Compound  Symmetry  Case  Method  Result
RbMg2AsSe  I-4m2  (001) plane strained biaxially by -1.5%  PBEsol  lowest optical phonon at the zone centre (negative if imaginary) 25.56 cm⁻¹
VCo2NiSi2  Pmc2_1  -  PBE  lattice constant a 3.588 Å; lattice constant b 6.770 Å; lattice constant c 5.833 Å; density 6.650 g/cm³; mean distance to the nearest neighbour 2.302 Å; shortest distance from Co to its first shell of neighbours 2.203 Å
KCuCrN2  P-4m2  -  optB88-vdW  calculated band gap 0.00 eV
Ru2FeSi  Fm-3m  -  PBE  volume 12.8 Å³ per atom